DFT results

## a-SiO₂ (4.1 OH/nm²), bis(ethylcyclopentadienyl)ruthenium adsorbed on a full inhibitor layer of (3-aminopropyl)triethoxysilane (bound by APTES + H* → SiC7H18NO2* + C2H6O; 1.4 per nm²), less one molecule per cell,, surface cell area 1.45 nm²
r2SCAN+rVV10 results
remark: not checked against measurements; one patch of a glass that a learned potential made; the slab has a lower form
adsorption energy for molecular (undissociated) adsorption, negative if favourable: -1.21 eV

## Mo (110), bare, butyl(dimethylamino)dimethylsilane adsorbed, surface cell area 1.12 nm²
r2SCAN+rVV10 results
remark: crowded by its periodic images
adsorption energy for molecular (undissociated) adsorption, negative if favourable: -1.66 eV

## bare TiN(100), MoF6 adsorbed on a full inhibitor layer of acetic acid (bound by AcOH → C2H3O2* + ½ H2; 5.6 per nm²), less one molecule per cell,, 1.78 nm² cell
r2SCAN+rVV10 results
remark: not checked against measurements
adsorption energy for molecular (undissociated) adsorption, negative if favourable: -3.95 eV

## Ru (0001), bare, (ethylcyclopentadienyl)(pyrrolyl)ruthenium adsorbed on a full inhibitor layer of acetylacetone (enol) (bound by Hacac → C5H7O2* + ½ H2; 2.5 per nm²), less one molecule per cell,, surface cell area 1.57 nm²
optB88-vdW//r2SCAN+rVV10 results
remark: not checked against measurements
adsorption energy for molecular (undissociated) adsorption, negative if favourable: -1.35 eV

## amorphous Si₃N₄, surface groups: 4.3 NH₂/nm² + 4.3 NH/nm², RuO4 adsorbed on a full inhibitor layer of benzotriazole (bound by benzotriazole + NH2* → C6H4N3* + NH3; 3.4 per nm²), less one molecule per cell,, surface cell area 1.16 nm²
r2SCAN+rVV10 results
remark: not checked against measurements; one patch of a glass that a learned potential made; the slab has a lower form
adsorption energy for molecular (undissociated) adsorption, negative if favourable: -0.70 eV

## AlN(0001), with NH2 on three in four of the top Al atoms and NH3 on the rest, 3-hexyne adsorbed, 1.00 nm² cell
rev-vdW-DF2//r2SCAN+rVV10 results
remark: not checked against measurements; the polar slab has an unscreened field
adsorption energy for molecular (undissociated) adsorption, negative if favourable: -0.47 eV

## W (110), bare, HfI4 adsorbed on a full inhibitor layer of butylphosphonic acid (bound by BuPO3H2 → PC4H10O3* + ½ H2; 5.4 per nm²), surface cell area 1.48 nm²
optB88-vdW//r2SCAN+rVV10 results
remark: not checked against measurements
adsorption energy for molecular (undissociated) adsorption, negative if favourable: -0.79 eV

## Cl/Si(100)-(2×1) at one Cl per dimer atom, GeH4 adsorbed, surface cell area 1.18 nm²
ωB97M-V//r2SCAN+rVV10 results
remark: not checked against measurements
adsorption energy for molecular (undissociated) adsorption, negative if favourable: -0.16 eV

## amorphous HfO2 with 6.7 OH per nm², H2 adsorbed on a full inhibitor layer of butylphosphonic acid (bound by BuPO3H2 + OH* → PC4H10O3* + H2O; 3.3 per nm²), 1.19 nm² cell
r2SCAN+rVV10 results
remark: this method missed its lab check on layers' densities and losses; one patch of a glass that a learned potential made
adsorption energy for molecular (undissociated) adsorption, negative if favourable: -0.02 eV

## amorphous Al₂O₃ slab terminated by 7.2 F per nm², aniline adsorbed, surface cell area 1.11 nm²
HSE06-D3(BJ)//r2SCAN+rVV10 results
remark: not checked against measurements; includes a rearrangement of the surface; one patch of a glass that a learned potential made; the slab has a lower form
adsorption energy for molecular (undissociated) adsorption, negative if favourable: -2.12 eV

## Cu2O(100) with 5.6 bridging OH per nm² (a model of copper's native oxide), MoCl5 adsorbed on a full inhibitor layer of butanethiol (bound by BuSH + OH* → C4H9S* + H2O; 5.6 per nm²), 1.43 nm² cell
HSE06-D3(BJ)//r2SCAN+rVV10 results
remark: not checked against measurements; its electronic state is in doubt; the adsorbed precursor is ionized, so this holds only at about one per cell
adsorption energy for molecular (undissociated) adsorption, negative if favourable: -0.68 eV

## a-TiO₂ (4.1 OH/nm²), bis(ethylcyclopentadienyl)ruthenium adsorbed on a full inhibitor layer of (dimethylamino)trimethylsilane (bound by SiMe3(NMe2) + H* → SiC3H9* + C2H7N; 3.4 per nm²), surface cell area 1.46 nm²
optB88-vdW//r2SCAN+rVV10 results
remark: not checked against measurements; one patch of a glass that a learned potential made
adsorption energy for molecular (undissociated) adsorption, negative if favourable: -0.97 eV

## Cu (111), bare, dichlorobis(cyclopentadienyl)hafnium adsorbed on a full inhibitor layer of aniline (bound by aniline → C6H6N* + ½ H2; 5.4 per nm²), less one molecule per cell,, surface cell area 1.48 nm²
r2SCAN+rVV10 results
remark: not checked against measurements
adsorption energy for molecular (undissociated) adsorption, negative if favourable: -0.65 eV

## clean TiSi₂(001) with the C54 structure, aniline adsorbed, surface cell area 1.57 nm²
optB88-vdW//r2SCAN+rVV10 results
remark: not checked against measurements; includes a rearrangement of the surface; the slab has a lower form
adsorption energy for molecular (undissociated) adsorption, negative if favourable: -1.71 eV

## bare Co(0001), H2O adsorbed on a full inhibitor layer of bis(dimethylamino)dimethylsilane (bound by SiMe2(NMe2)2 → SiC6H17N2* + ½ H2; 0.7 per nm²), 1.47 nm² cell
r2SCAN+rVV10 results
remark: this method missed its lab check on layers' densities and losses
adsorption energy for molecular (undissociated) adsorption, negative if favourable: -0.49 eV

## Pt (111), bare, dicarbonyl(methylcyclopentadienyl)(nitrosyl)molybdenum adsorbed, surface cell area 1.07 nm²
optB88-vdW//r2SCAN+rVV10 results
remark: not checked against measurements; its electronic state is in doubt
adsorption energy for molecular (undissociated) adsorption, negative if favourable: -2.74 eV